compound; theory; remark; result
an O vacancy in amorphous InGaZnO4 of low density (5.24 g/cm³); HSE06 (relaxed in HSE06); "a learned potential made the glass; not checked against measurements; the RPA puts such levels lower in energy"; "site-to-site standard deviation of the +2/0 thermodynamic transition level 0.34 eV; site-to-site variation (standard deviation) of the +2/0 level, after any energetically favourable hop at each charge 0.20 eV; σ of the (+2/0) transition level over sites, same site for both charge states 0.34 eV"
N on O's site in amorphous In-Ga oxide (In:Ga = 3:1); HISS; "a learned potential made the glass; not checked against measurements, and a related check on crystals missed"; "site-to-site standard deviation of the +1/-1 thermodynamic transition level 0.27 eV; standard deviation of ε(+1/-1) − E_VBM across sites 0.29 eV"
hydrogen interstitial defect in a-In-Zn-O, In/Zn = 1/5; DFT-r2SCAN; "a learned potential made the glass; not checked against measurements; the RPA puts such levels lower in energy; some of its traps are shallow in r2SCAN, and may ionise in a larger cell"; "site-to-site standard deviation of the +1/-1 thermodynamic transition level 0.21 eV; site-to-site variation (standard deviation) of the +1/-1 level, after any energetically favourable hop at each charge 0.25 eV"